When interstitial B at the Σ5 (310)[001] symmetric tilt grain boundary in fluorite CoSi2 (solute coverage of 1.12 nm⁻²) is calculated with PBEsol (remark: not checked against measurements; a lower structure may exist), the segregation energy relative to the equivalent site in bulk CoSi₂ (negative if bound), most stable site is -2.42 eV.